Simulation summary

DFT (PBEsol) gives BaCa$_{2}$S$_{3}$ [P$\bar{3}$m1, trigonal] (keeping the BaSr$_{2}$S$_{3}$ lattice) a lowest optical phonon at the zone centre (negative if imaginary) of 70.06 cm⁻¹ and a mean electronic relative permittivity of 5.011.
PET-OMat-S (machine-learned potential) predicts that RuIrO$_{3}$ [R3c, rhombohedral] (remark: doubtful: it relaxed to a cell whose proportions differ from the given one's by over 8%) has an elastic constant C44 of 128.4 GPa.
In experiments on unstrained SiC (4H, P63mc), the hole mass is 1 m_e (300 K). GFN1-xTB (tight binding) predicts that 4H-SiC [P6$_{3}$mc, hexagonal] (under biaxial strain of +1% in the (0001) plane) has a hole mass (harmonic mean over directions) of 0.886 m_e, an energy relative to the unstrained cell of 3.405 meV/atom and a mean in-plane stress, positive in tension of 4.749 GPa.
DFT (PBEsol) predicts that GaAlN2 [P3m1] has a lattice constant a of 3.146 Å, a lattice constant c of 5.096 Å, a density of 4.742 g/cm³, a mean distance to the nearest neighbour of 1.909 Å, a shortest distance from N to its first shell of neighbours of 1.898 Å and a longest distance from N to its first shell of neighbours of 1.960 Å.
PBE+U gives EuCa$_{2}$InN$_{3}$ [Cmcm, orthorhombic] a largest spin moment on one atom of 6.610 μB.
Experiment gives RbCaF3 (Pm-3m) a band gap of 10.9 eV. GW (G₀W₀@PBEsol) predicts that RbCaF$_{3}$ [Pm$\bar{3}$m, cubic] has a calculated smallest direct gap of 10.26 eV.
DFT-LDA predicts that ScPtCu$_{4}$ [F$\bar{4}$3m, cubic] has a density of states within about 0.2 eV of the Fermi level of 0.667 states/eV per atom.
DFT (PBEsol) predicts that ScBi$_{2}$GaO$_{6}$ [R$\bar{3}$, rhombohedral] (keeping the ScBi$_{2}$AlO$_{6}$ lattice) has a calculated band gap of 2.54 eV.